Simulation summary

When monoclinic VO₂ in C2/c, no. 15 is calculated with DFT-r2SCAN, the calculated density is 3.88 g/cc, the decomposition energy (negative if stable) is 37 meV/atom and the atomisation energy per atom is 6.05 eV/atom. Measurements on VO2 (monoclinic, P21/c) find a cohesive energy of 5.9241 eV per atom (0 K). Measurements on VO2 (P21/c) find a density of 4.68 g/cm³.
We ran DFT-r2SCAN on cubic Cr₃As in Pm-3n, no. 223 and found that its calculated density is 7.31 g/cc, its decomposition energy (negative if stable) is 271 meV/atom, its atomisation energy per atom is 3.26 eV/atom and its electronic density of states at the Fermi level N(EF) is 0.59 per eV per atom.
We ran r2SCAN+rVV10 on monoclinic RhSbTeO₆ in P2₁/c, no. 14 and found that its calculated density is 6.75 g/cc, its decomposition energy (negative if stable) is 52 meV/atom and its atomisation energy per atom is 4.37 eV/atom.
When LiFeSe2 in P42/mcm is calculated with r2SCAN+rVV10, the calculated density is 4.07 g/cc, the decomposition energy (negative if stable) is 115 meV/atom and the atomisation energy per atom is 3.64 eV/atom.
We ran r2SCAN+rVV10 on monoclinic ZrZnBi₂ in C2/m, no. 12 and found that its calculated density is 9.97 g/cc, its decomposition energy (negative if stable) is 47 meV/atom, its atomisation energy per atom is 3.45 eV/atom and its electronic density of states at the Fermi level N(EF) is 0.29 per eV per atom.
We ran DFT-r2SCAN on Li2Ca9Ni2Pd5N4 in Pmm2 and found that its calculated density is 4.49 g/cc, its decomposition energy (negative if stable) is 53 meV/atom, its atomisation energy per atom is 3.91 eV/atom and its electronic density of states at the Fermi level N(EF) is 0.16 per eV per atom.
We ran DFT-r2SCAN on orthorhombic Sr₃LaWN₅ in Cmcm, no. 63 and found that its calculated density is 5.56 g/cc, its decomposition energy (negative if stable) is 260 meV/atom and its atomisation energy per atom is 5.12 eV/atom.
We ran r2SCAN+rVV10 on triclinic Sn₃Se₇ in P1, no. 1 and found that its calculated density is 5.58 g/cc, its decomposition energy (negative if stable) is 9 meV/atom and its atomisation energy per atom is 3.32 eV/atom.
When cubic Ir₃Ge₇ in Im-3m, no. 229 is calculated with DFT-r2SCAN, the calculated density is 10.93 g/cc, the decomposition energy (negative if stable) is 10 meV/atom, the atomisation energy per atom is 5.08 eV/atom and the electronic density of states at the Fermi level N(EF) is 0.07 per eV per atom.
When rhombohedral Ni₂HfZrS₆ in R-3m, no. 166 is calculated with r2SCAN+rVV10, the calculated density is 4.81 g/cc, the decomposition energy (negative if stable) is 142 meV/atom, the atomisation energy per atom is 5.24 eV/atom and the electronic density of states at the Fermi level N(EF) is 0.42 per eV per atom.
When AlTiN in P3m1 is calculated with DFT-r2SCAN, the calculated density is 3.98 g/cc, the decomposition energy (negative if stable) is 163 meV/atom, the atomisation energy per atom is 5.60 eV/atom and the electronic density of states at the Fermi level N(EF) is 0.41 per eV per atom.
We ran DFT-r2SCAN on monoclinic Cu₂GeS₃ in Cc, no. 9 and found that its calculated density is 4.48 g/cc, its decomposition energy (negative if stable) is 9 meV/atom and its atomisation energy per atom is 3.83 eV/atom. In experiments on it, the density is 4.36 g/cm³.
When tetragonal V₂Cr₃Si in P4₂/mmc, no. 131 is calculated with DFT-r2SCAN, the calculated density is 6.58 g/cc, the decomposition energy (negative if stable) is 147 meV/atom, the atomisation energy per atom is 4.22 eV/atom and the electronic density of states at the Fermi level N(EF) is 0.71 per eV per atom.
When trigonal La₂FeRhTe₆ in P-3m1, no. 164 is calculated with r2SCAN+rVV10, the calculated density is 6.63 g/cc, the decomposition energy (negative if stable) is 312 meV/atom, the atomisation energy per atom is 4.24 eV/atom and the electronic density of states at the Fermi level N(EF) is 0.28 per eV per atom.
We ran DFT-r2SCAN on ZrNbMoN5 in P21/c and found that its calculated density is 5.48 g/cc, its decomposition energy (negative if stable) is 57 meV/atom and its atomisation energy per atom is 6.20 eV/atom.
When orthorhombic MgHfPt₂Sb₂ in Pmn2₁, no. 31 is calculated with r2SCAN+rVV10, the calculated density is 11.57 g/cc, the atomisation energy per atom is 5.02 eV/atom and the electronic density of states at the Fermi level N(EF) is 0.443 per eV per atom.
When tetragonal Sr₂YSnN₃ in I-42m, no. 121 is calculated with DFT-r2SCAN, the calculated density is 5.19 g/cc, the decomposition energy (negative if stable) is 125 meV/atom and the atomisation energy per atom is 4.56 eV/atom.
We ran DFT-r2SCAN on Ba2SrGe2 in Pnma and found that its calculated density is 5.07 g/cc, its decomposition energy (negative if stable) is 49 meV/atom, its atomisation energy per atom is 3.36 eV/atom and its electronic density of states at the Fermi level N(EF) is 0.10 per eV per atom.
When monoclinic Ag₃InGeO₅ in Cm, no. 8 is calculated with DFT-r2SCAN, the calculated density is 7.33 g/cc, the decomposition energy (negative if stable) is 27 meV/atom and the atomisation energy per atom is 3.97 eV/atom.
We ran DFT-r2SCAN on GaSiO2(BO3) in P21/c and found that its calculated density is 3.53 g/cc, its decomposition energy (negative if stable) is 101 meV/atom and its atomisation energy per atom is 5.98 eV/atom.
We ran DFT-r2SCAN on orthorhombic NaTlIn₄ in Immm, no. 71 and found that its calculated density is 7.11 g/cc, its decomposition energy (negative if stable) is 28 meV/atom, its atomisation energy per atom is 2.23 eV/atom and its electronic density of states at the Fermi level N(EF) is 0.43 per eV per atom.
When monoclinic CaAg₂HfO₄ in P2, no. 3 is calculated with DFT-r2SCAN, the calculated density is 6.75 g/cc, the decomposition energy (negative if stable) is 22 meV/atom and the atomisation energy per atom is 5.51 eV/atom.
We ran DFT-r2SCAN on Zr2GeO6 in P21/c and found that its calculated density is 5.83 g/cc and its atomisation energy per atom is 6.66 eV/atom.
When orthorhombic V₂AuGe in Pmmn, no. 59 is calculated with DFT-r2SCAN, the calculated density is 10.13 g/cc, the decomposition energy (negative if stable) is 45 meV/atom, the atomisation energy per atom is 4.44 eV/atom and the electronic density of states at the Fermi level N(EF) is 0.46 per eV per atom.
When triclinic NaLi₄Sc₆Cr₃O₆(CO₃)₁₀ in P1, no. 1 is calculated with DFT-r2SCAN, the calculated density is 3.15 g/cc, the decomposition energy (negative if stable) is 18 meV/atom and the atomisation energy per atom is 6.00 eV/atom.
When rock-salt BaO in Fm-3m is calculated with DFT-r2SCAN, the calculated density is 5.98 g/cc, the decomposition energy (negative if stable) is -511 meV/atom and the atomisation energy per atom is 5.20 eV/atom. When it is measured, the density is 5.992 g/cm³ (rock salt, 298 K, X-ray density) and the cohesive energy is 5.09 eV per atom.
When monoclinic Zn₂FeScO₅ in Pc, no. 7 is calculated with r2SCAN+U, the calculated density is 4.97 g/cc and the decomposition energy (negative if stable) is 16 meV/atom.
We ran DFT-r2SCAN on tetragonal BaCu₃O₄ in P4/mmm, no. 123 and found that its calculated density is 5.44 g/cc, its decomposition energy (negative if stable) is 27 meV/atom and its atomisation energy per atom is 4.43 eV/atom.
When monoclinic Co₃GaGe₃ in C2, no. 5 is calculated with DFT-r2SCAN, the calculated density is 8.08 g/cc, the atomisation energy per atom is 4.13 eV/atom and the electronic density of states at the Fermi level N(EF) is 0.09 per eV per atom.
We ran DFT-r2SCAN on BaSrZrO4 in C2/m and found that its calculated density is 5.57 g/cc, its decomposition energy (negative if stable) is 47 meV/atom and its atomisation energy per atom is 6.36 eV/atom.
When orthorhombic InRuO₄ in Cmmm, no. 65 is calculated with DFT-r2SCAN, the calculated density is 6.50 g/cc, the decomposition energy (negative if stable) is 44 meV/atom and the atomisation energy per atom is 4.67 eV/atom.
When BaSr2Tc2O7 in I4/mmm is calculated with DFT-r2SCAN, the calculated density is 6.28 g/cc, the decomposition energy (negative if stable) is -4 meV/atom and the atomisation energy per atom is 5.71 eV/atom.